First-principles data

| compound | symmetry | system | method | result |
|---|---|---|---|---|
| Pd4NiCuSn2 | Pmmm, #47 | - | DFT-r2SCAN | a 3.894 Å; unit cell dimension b 4.029 Å; lattice constant c 7.704 Å; theoretical density 10.79 g/cc; mean nearest-neighbour distance 2.695 Å |
| C12H8N2Te4 | P-1 | -1% biaxial strain in the (001) plane | r2SCAN+D3(BJ) | a 3.426 Å; unit cell dimension b 9.270 Å; lattice constant c 10.70 Å; theoretical density 3.448 g/cc; mean nearest-neighbour distance 1.345 Å; minimum first-shell distance around Te 1.708 Å |